First-principles data

CaNiCuSi2 (I-4m2)
functional: MS2
remark: doubtful: it includes the strain energy of another functional's geometry
E$_{f}$: -0.37 eV atom⁻¹

ScPtPdIn (F-43m)
functional: BEEF-vdW
E$_{f}$: -0.87 eV atom⁻¹

barium tin oxide Ba$_{2}$SnO$_{4}$ (#55)
functional: HSE06
E$_{f}$: -2.26 eV atom⁻¹

CaC$_{2}$N$_{2}$S$_{2}$ (#15)
functional: HSE06
E$_{f}$: -0.43 eV atom⁻¹

strontium copper iron boride SrCuFeB$_{2}$ (#119)
functional: r2SCAN
E$_{f}$: 0.02 eV atom⁻¹

Mg$_{3}$Mn$_{2}$FePt$_{6}$ intermetallic (#65)
functional: LDA
remark: not the ground state; doubtful: it includes the strain energy of another functional's geometry
E$_{f}$: -0.46 eV atom⁻¹

Mg3O2Se (Immm)
functional: SevenNet-0 (machine-learned potential)
E$_{f}$: -1.85 eV atom⁻¹

BaCa3Pd (I4mm)
functional: HSE06
E$_{f}$: -0.34 eV atom⁻¹

ScNbIn intermetallic (#107)
functional: PBEsol
E$_{f}$: -0.05 eV atom⁻¹

InBaSi$_{2}$Ge (#44)
functional: r2SCAN+D3(BJ)
remark: doubtful: it includes the strain energy of another functional's geometry
E$_{f}$: -0.14 eV atom⁻¹

vanadium palladium nitride V$_{3}$PdN (#221)
functional: PET-OMAD-S (machine-learned potential)
E$_{f}$: -0.74 eV atom⁻¹

In4Ga3P2As5 (R3m)
functional: LDA
remark: doubtful: it includes the strain energy of another functional's geometry
E$_{f}$: -0.22 eV atom⁻¹

Y3Zr (Pm-3m)
functional: LDA
E$_{f}$: 0.08 eV atom⁻¹

Y$_{3}$Pd$_{2}$Al intermetallic (#123)
functional: r2SCAN
E$_{f}$: -0.76 eV atom⁻¹

PdCu2Sn4 (R-3m)
functional: r2SCAN+rVV10
E$_{f}$: -0.13 eV atom⁻¹

Ba$_{3}$OS$_{2}$ (#164)
functional: OFR2
E$_{f}$: -2.34 eV atom⁻¹

Ca2LaRuO6 (P-1)
functional: MS-B86bl
remark: not the ground state
E$_{f}$: -2.27 eV atom⁻¹

V$_{8}$SiGe$_{3}$ (#89)
functional: TM
E$_{f}$: -0.36 eV atom⁻¹

LuRb$_{3}$BrCl$_{5}$ (#1)
functional: r2SCAN+D3(BJ)-ATM+SOC
E$_{f}$: -2.43 eV atom⁻¹

TeSeO$_{4}$ (#20)
functional: MS-B86bl
E$_{f}$: -0.70 eV atom⁻¹

Au$_{8}$Sn intermetallic (#139)
functional: r2SCAN+rVV10
E$_{f}$: 0.00 eV atom⁻¹

BaHOAt (#12)
functional: HSE06
E$_{f}$: -2.04 eV atom⁻¹

zirconium niobium aluminum carbide ZrNbAlC (#186)
functional: LDA+SOC
remark: doubtful: it includes the strain energy of another functional's geometry
E$_{f}$: -0.63 eV atom⁻¹

SnGe2Si2 (Imm2)
functional: optPBE-vdW
E$_{f}$: 0.09 eV atom⁻¹